First-principles data

According to PET-OMat-S (machine-learned potential), In2GaAl3P6 (space group Cm) (-2% uniaxial strain along [010]) has an elastic strain energy of 3.131 meV per atom and an axial stress under uniaxial loading (tensile positive) of -2.230 GPa.
At the SevenNet-l3i5+D3(BJ) (machine-learned potential) level, Si$_2$COS (space group Cc) (-2.4% [010] uniaxial strain, lateral dimensions fixed) shows an elastic strain energy of 1.808 meV per atom and an axial stress under uniaxial loading (tensile positive) of -1.531 GPa.
At the EAM (force field) level, AlPtMo$_6$ (space group Pm$\bar{3}$) (-3% uniaxial deformation along [110]) shows an elastic strain energy of 11.56 meV per atom and an axial stress under uniaxial loading (tensile positive) of -7.484 GPa.
According to PET-OMat-S (machine-learned potential), RhRu$_9$ (space group P$\bar{6}$m2) ((0001) biaxial strain, ε = -1.2%) has an elastic strain energy of 7.809 meV per atom and an average of the two in-plane principal stresses (tension taken as positive) of -7.704 GPa.
According to revPBE, rock salt NaCl (space group Fm$\bar{3}$m) (+2% [001] uniaxial strain, lateral dimensions fixed) has an elastic strain energy of 0.308 meV per atom and an axial stress under uniaxial loading (tensile positive) of 0.651 GPa.
According to GGA-PBE, AuNa$_2$P (space group Cmcm) (+1% [001] uniaxial strain, lateral dimensions fixed) has an elastic strain energy of 0.165 meV per atom and an axial stress under uniaxial loading (tensile positive) of 0.416 GPa.
At the PET-OMAD-S (machine-learned potential) level, Zr$_4$CN$_3$ (space group Cmmm) (+2% uniaxial deformation along [001]) shows an elastic strain energy of 4.463 meV per atom and an axial stress under uniaxial loading (tensile positive) of 6.156 GPa.
According to GFN1-xTB (tight binding), Ti$_3$ZrO$_8$ (space group P$\bar{4}$m2) (+3% [001] uniaxial strain, lateral dimensions fixed) has an elastic strain energy of 3.553 meV per atom and an axial stress under uniaxial loading (tensile positive) of 3.365 GPa.
At the SevenNet-l3i5+D3(BJ) (machine-learned potential) level, W2SSe3 (space group P3m1) (-0.5% uniaxial strain along [1-100]) shows an elastic strain energy of 0.205 meV per atom and an axial stress under uniaxial loading (tensile positive) of -0.669 GPa.
At the DFT-LDA level, MoW$_2$Si$_4$Ge$_2$ (space group C2) ((001) in-plane biaxial strain of -3.6%, no out-of-plane cell relaxation) shows an elastic strain energy of 64.17 meV per atom and an average of the two in-plane principal stresses (tension taken as positive) of -23.06 GPa.
According to GFN1-xTB (tight binding), AlGa$_5$P$_6$ (space group Pm) ((001) biaxial strain, ε = -3%) has an elastic strain energy of 20.38 meV per atom and an average of the two in-plane principal stresses (tension taken as positive) of -5.140 GPa.
At the MACE-MPA-0 (machine-learned potential) level, Sn$_2$Au$_3$Ni$_3$ (space group R$\bar{3}$m) ((10$\bar{1}$0) biaxial strain, ε = +3%) shows an elastic strain energy of 8.254 meV per atom and an average of the two in-plane principal stresses (tension taken as positive) of 2.721 GPa.